{"formula": "Sr-Sn compound SrSn4", "sg": "No. 15", "case": "Sb(Sn) center (11-fold site), substitution level 1/24", "xc": "LAK", "remark": "doubtful: it includes the strain energy of another functional's geometry", "ΔE_sub [eV]": -0.17}
{"formula": "Ca-Au-Zn-Sn compound Ca2Au3Zn4Sn", "sg": "No. 21", "case": "In(Au) center (8-fold site), substitution level 1/9", "xc": "DFT (r2SCAN)", "ΔE_sub [eV]": 0.52}